Compound  Space group  System  Theory  Energy relative to the unstrained cell [meV/atom]  Mean in-plane stress, positive in tension [GPa]
hexagonal ZnS  No. 186  ε_biax = +1.5% in the (0001) plane  MACE-MPA-0 (machine-learned potential)  4.091  2.112